Computed values

Q: What does PBEsol+D3(BJ) give for ordered In0.5Ga0.5Se (P3m1)?
A: The calculated band gap E_g is 0.43 eV.

Task: estimate the HSE06@PBE result for Sn2GeTe3 (P-3m1) (under uniaxial strain of +0.8% in the [1-100] direction).
Answer: calculated band gap E_g 0.34 eV